crystal	symmetry	method	remark	formation energy [eV per atom]
Sr2CoCuP2	#187	MS1	doubtful: it includes the strain energy of another functional's geometry	-0.67
NaBa3P	#194	r²SCAN	doubtful	-0.58
SnAs4S7	#8	r²SCAN	doubtful: it includes the strain energy of another functional's geometry	-0.10
Cu2AlBS4	#82	PBEsol	-	-0.63
Ir2AuZn3	#123	PBEsol	-	-0.17
Mg3La3Pt2Pd	#189	PBEsol	-	-0.79
ordered GaSe0.75S0.25	#8	PET-MAD-S 1.6+D3(BJ) (machine-learned potential)	-	-0.72
rock-salt ScSe	#225	BEEF-vdW	doubtful: it includes the strain energy of another functional's geometry	-1.54
RhPt2Bi4	#12	HSE06	doubtful: it includes the strain energy of another functional's geometry	-0.36
ZrRhPdAl	I-4m2	optB86b-vdW	doubtful: it includes the strain energy of another functional's geometry	-0.85
BeCdSe2	Pna21	r²SCAN	-	-0.83
ZrTiN	#59	LDA	doubtful: it includes the strain energy of another functional's geometry	-1.56
Ca8AuBi5	I-4	MACE-MPA-0+D3(BJ) (machine-learned potential)	-	-0.89
ordered Mg0.5Zn1.5BiSbN4	#1	MACE-MPA-0+D3(BJ) (machine-learned potential)	doubtful: it relaxed to a cell whose proportions differ from the given one's by over 8%	0.07
LaYNb2O8	I-4	HSE06	-	-3.34
ordered Hg0.5Zn0.5Te	#122	PBEsol	-	-0.27
Sc3Au2Al3Zn	#8	BLYP	doubtful: it includes the strain energy of another functional's geometry	-0.65
Ti4ZnGa11	#99	PBEsol	-	-0.42
Y3C2	#164	PBEsol	-	-0.33
CuAg3Cd2Ge2Se4Te4	#1	HSE06	-	-0.34
IrRh	#59	PET-MAD-S 1.6 (machine-learned potential)	-	-0.02
chalcopyrite ZnSiSb2	-	r²SCAN	-	-0.02
ordered Mo2As2.5P0.5	#8	PBEsol	-	-0.28
Ge5Si	#4	r²SCAN	-	0.20